Calculated properties

Crystal & Space group & System & Method & N(E) within ~0.2 eV of E$_{F}$ [states/eV per atom] \\
\hline
TiSi & Cmmm & (010) surface, 4.1 Å film & GGA-PBEsol & 0.565 \\